First-principles data

[DFT-r2SCAN] Ca2Ir2Sn (Immm): K0 = 95 GPa
[DFT-r2SCAN] Nb4GeB2As (P-6m2): K0 = 191 GPa
[r2SCAN+U] Bi2ZnCoO6 (#146): K0 = 122 GPa
[DFT-r2SCAN] Cr2Rh3Cu (#123): K0 = 196 GPa
[r2SCAN+rVV10] Ba2InBiO (#11): K0 = 34 GPa
[DFT-r2SCAN] BaCu2Zn2 (#15): K0 = 49 GPa
[DFT-r2SCAN] Ni3Ir2Ga3 (#65): K0 = 216 GPa
[DFT-r2SCAN] BaSr4Ca4 (#139): K0 = 13 GPa
[DFT-r2SCAN] Cu2SbAs (#38): K0 = 76 GPa
[DFT-r2SCAN] Pt6AuAl (#123): K0 = 241 GPa
[DFT-r2SCAN] KLiSO4 (P31c): K0 = 40 GPa
[r2SCAN+rVV10] BiCdSe2I (#12): K0 = 37 GPa
[r2SCAN+U] Sr2TaVO6 (#87): K0 = 173 GPa
[DFT-r2SCAN] Na3CoO2 (P42/mnm): K0 = 44 GPa
[DFT-r2SCAN] pyrochlore In2Ru2O7: K0 = 211 GPa
[DFT-r2SCAN] Y4In5Ga2 (#10): K0 = 60 GPa
[DFT-r2SCAN] Sr2MgIr4Ga3 (#115): K0 = 114 GPa
[DFT-r2SCAN] CaLaIrZn (Amm2): K0 = 60 GPa
[r2SCAN+rVV10] Rb3Tm2Cu4Br13 (#201): K0 = 26 GPa
[DFT-r2SCAN] Y2SiO4S (Pbcm): K0 = 98 GPa
[DFT-r2SCAN] Y3Ir2In3 (P-62m): K0 = 92 GPa
[r2SCAN+rVV10] La4Mn3Sb8 (#121): K0 = 58 GPa
[r2SCAN+rVV10] La4BiTe2Se (#10): K0 = 61 GPa
[r2SCAN+rVV10] HfSe2 (#166): K0 = 34 GPa
[DFT-r2SCAN] ScZr2Ni (#99): K0 = 88 GPa
[r2SCAN+rVV10] KNaPt(CN)4·3H2O (#9): K0 = 27 GPa
[DFT-r2SCAN] NdC6N9 (#63): K0 = 32 GPa
[DFT-r2SCAN] PrCd2 (#191): K0 = 50 GPa
[DFT-r2SCAN] Zr2Ti2BiSb (#107): K0 = 113 GPa
[DFT-r2SCAN] ErRhGa (#62): K0 = 124 GPa
[DFT-r2SCAN] ZnAl2(SeO3)4 (#7): K0 = 69 GPa
[DFT-r2SCAN] ZrNbB3 (#63): K0 = 257 GPa